Calculated properties

RbKAs2P in Fmmm was studied in r2SCAN+rVV10 shifted to the HSE06 gap, where its refractive index at long wavelengths equals 2.70, its electronic permittivity equals 7.29, its refractive index at 589 nm equals 2.14, its birefringence at long wavelengths equals 0.920, its birefringence at 589 nm equals 0.587 and its onset of direct absorption at 1 per μm equals 1.41 eV.